Simulation summary

We ran PBEsol on BaCo2Ge2 in I4/mmm and found that its bulk modulus is 74 GPa. When Ni3Sn in Fm-3m is calculated with r2SCAN, the density is 9.71 g/cm³, the energy above competing phases is 56 meV/atom, the cohesive energy is 4.38 eV/atom and the states at Fermi level is 0.65 per eV per atom. When PdTeI2 in P-1 is calculated with AMSET (on HSE06's bands), the mobility of electrons in the photodiode is 48.9 cm²/(V s) and the mobility of holes in the photodiode is 19.4 cm²/(V s). When a (0001) slab of Sc2TeS2 in P-3m1, trigonal is calculated with r2SCAN+rVV10, the ionization potential is 6.17 eV. When ordered Hg0.5Cd0.5Te in R3m, rhombohedral is calculated with HSEsol, the calculated band gap is 0.54 eV. We ran Boltzmann equation in r2SCAN on ZnTe and found that its share of the lattice thermal conductivity that is tunnelling between modes at 300 K by the Boltzmann equation in r2SCAN is 1.00 %, its ratio of the best direction's lattice thermal conductivity to the worst's at 300 K by the Boltzmann equation in r2SCAN is 1.00, its lattice thermal conductivity in its worst direction at 300 K by the Boltzmann equation in r2SCAN is 19.12 W/(m K), its mean width of the phonons, as a share of their frequency, at 300 K by the Boltzmann equation in r2SCAN is 1.00 %, its mean lattice thermal conductivity at 300 K by the Boltzmann equation in r2SCAN is 19.12 W/(m K) and its mean lattice thermal conductivity in r2SCAN at 300 K in grains of 20 nm is 3.13 W/(m K). In the lab, ZnTe (F-43m) shows a thermal conductivity of 0.18 W/(cm K) (300 K, lattice part). We ran r2SCANh, of the electrons alone, at long wavelengths on GaSb3O6 in Cmc21, orthorhombic and found that its birefringence is 0.248 and its refractive index is 2.079. We ran HSE06+D3 on ordered GaSb0.5As0.5 in I-42d, tetragonal and found that its calculated band gap is 1.28 eV. Experiment gives GaSb0.5As0.5 (alloy, F-43m) a band gap of 0.81 eV. When Mg2SrP2 in P-3m1, trigonal is calculated with ensemble Monte Carlo (on r2SCAN's valleys corrected by HSE06), the electron mobility along the field by Monte Carlo is 150 cm²/(V s), the mean energy of electrons at 100 kV/cm is 0.078 eV, the mean velocity of electrons over their first 50 nm at 100 kV/cm is 0.99 10⁷ cm/s and the drift velocity of electrons at 100 kV/cm is 1.05 10⁷ cm/s. When ordered MgSiAs0.5P1.5 in C2, monoclinic is calculated with r2SCANh, the calculated band gap is 2.03 eV. We ran phonons at Γ and the response to a field (r2SCAN) on ordered AgGaTe0.5Se1.5 in C2, monoclinic (temperature: 600, bands: hse06, carriers: holes, doping: 19) and found that its static permittivity, as AMSET was given it is 11.1 and its polar phonon's effective energy is 24 meV. We ran r2SCAN on ZrTaNi6 in P-6m2 and found that its shear modulus is 90 GPa and its Young's modulus is 237 GPa. When Ga9Rh2Sc3 in Immm, orthorhombic is calculated with r2SCAN, the width of the hyperbolic range of photon energy is 0.00 eV, the chroma C* is 4, the lightness L* is 80, the redness a* is -2, the yellowness b* is 3.5 and the least plasma energy over polarisations is 2.76 eV. When hexagonal GaNiMn in P63/mmc, hexagonal is calculated with r2SCAN, the net moment is 1.33 μB per atom. When Bi2Ba5O2 in Ima2, orthorhombic is calculated with G0W0 with spin-orbit coupling, the calculated band gap is 1.31 eV. We ran r2SCAN on a (001) slab of NaSb in P21/c, monoclinic and found that its surface energy is 0.23 J/m². When 2H-Si is calculated with r2SCAN, the depth of absorption at 30.4 nm by TDDFT is 250.5 nm, the depth of absorption at 58.4 nm by TDDFT is 92.5 nm, the reflectance at 30.4 nm by TDDFT is 0.17 % and the reflectance at 58.4 nm by TDDFT is 5.6 %. We ran HSE06 with spin-orbit coupling where it matters on ottemannite Sn2S3 in Pnma and found that its mean electron mass is 0.62 electron masses. We ran r2SCAN+rVV10 on Ta3MnSe8 in Imm2, orthorhombic and found that its density is 7.82 g/cm³, its energy above competing phases is 47 meV/atom, its cohesive energy is 5.01 eV/atom and its states at Fermi level is 0.36 per eV per atom. We ran r2SCAN on stannite-type ZnCu2SiS4 and found that its density is 4.05 g/cm³, its energy above competing phases is -13 meV/atom and its cohesive energy is 3.88 eV/atom. Experimentally, ZnCu2SiS4 (orthorhombic wurtz-stannite, Pmn21) has a density of 3.97 g/cm³ (calculated from X-ray cell). When HfAsH in P-6m2, hexagonal is calculated with QSGW, the least direct gap by QSGW is 0.42 eV. We ran r2SCAN on a (20-21) slab of PtMn3 in P63/mmc, hexagonal and found that its surface energy is 1.61 J/m². When Cu2Y2Ge3 in Cmcm, orthorhombic is calculated with phonons alone in r2SCAN, at 300 K, the mean free path of electrons at 300 K in r2SCAN, with any correction for spin-orbit coupling is 9.8 nm and the phonon-limited resistivity at 300 K is 36.18 μΩ cm. We ran r2SCAN on GaNb4C3 in P63/mmc, hexagonal and found that its shear modulus is 150 GPa and its Young's modulus is 370 GPa.